DFT results

We ran SG4 on HfZr2TaS8 (C2/m) and found that its D(E) averaged from about 0.4 eV below to about 0.4 eV above E_F is 0.291 states/eV per atom.
We ran HSE06 on an As substitutional on P (AsP) in tetragonal Ca2Cu4Si3P (P4mm, tetragonal) (substitution level 1/4) and found that its D(E) averaged from about 0.4 eV below to about 0.4 eV above E_F is 0.203 states/eV per atom.
When a Mo substitutional on In (MoIn) (6-fold site) in rhombohedral In3Se4 (R-3m, rhombohedral) (substitution level 1/12) is calculated with rVV10, the D(E) averaged from about 0.4 eV below to about 0.4 eV above E_F is 0.315 states/eV per atom, the near-E_F spin polarization is -11.53 % and the largest on-site spin moment is 1.968 μ_B.
When a neutral missing Ta atom (VTa) in tetragonal Ta2Ni9Al (P4/mmm, tetragonal) (simulation box of 48 atoms) is calculated with SG4, the D(E) averaged from about 0.4 eV below to about 0.4 eV above E_F is 0.371 states/eV per atom.
When monoclinic Ba3In4Ge2 (C2/m, monoclinic) is calculated with HSE06, the D(E) averaged from about 0.4 eV below to about 0.4 eV above E_F is 0.226 states/eV per atom.
When cubic PdIn (Pm-3m, cubic) is calculated with LDA, the D(E) averaged from about 0.4 eV below to about 0.4 eV above E_F is 0.343 states/eV per atom.
We ran WC on orthorhombic CaNi2P4 (Fddd, orthorhombic) and found that its D(E) averaged from about 0.4 eV below to about 0.4 eV above E_F is 0.386 states/eV per atom.
When Co4Pt3Pd (P4/mmm) is calculated with LDA, the D(E) averaged from about 0.4 eV below to about 0.4 eV above E_F is 1.287 states/eV per atom, the near-E_F spin polarization is -59.58 % and the largest on-site spin moment is 1.826 μ_B.
We ran SCAN+rVV10 on a Bi substitutional on Sn (BiSn) in trigonal NbSnS2Se2 (P-3m1, trigonal) (substitution level 1/4) and found that its D(E) averaged from about 0.4 eV below to about 0.4 eV above E_F is 0.370 states/eV per atom.
We ran r²SCAN+D3(BJ) on a neutral native Zr interstitial (Zr_{i}) in rhombohedral YZrP2 (R-3m, rhombohedral) (simulation box of 28 atoms) and found that its D(E) averaged from about 0.4 eV below to about 0.4 eV above E_F is 0.365 states/eV per atom.
When a neutral missing vanadium atom (Va_{V}) in cubic VWCr2 (Fm-3m, cubic) (simulation box of 32 atoms) is calculated with OFR2, the D(E) averaged from about 0.4 eV below to about 0.4 eV above E_F is 0.827 states/eV per atom.
When a Pd substitutional on Pt (PdPt) in trigonal Ir2Pt (P-3m1, trigonal) (substitution level 1/9) is calculated with r2SCAN, the D(E) averaged from about 0.4 eV below to about 0.4 eV above E_F is 1.118 states/eV per atom.